DFT results

Q: What does DFT (r2SCAN) give for an H that isn't a hydroxyl's at interstitial H (charge 0; with a neutral H atom or a hole on O) in amorphous InGaZnO4 generated with a cooling rate of 3 K/ps (remark: a learned potential made the glass; such forms are almost never the stable ones; most sites ionize in HSE06)?
A: The isotropic ¹H hyperfine coupling (mean over the 5 sites where it's bonded to 2 Zn) is 804 MHz.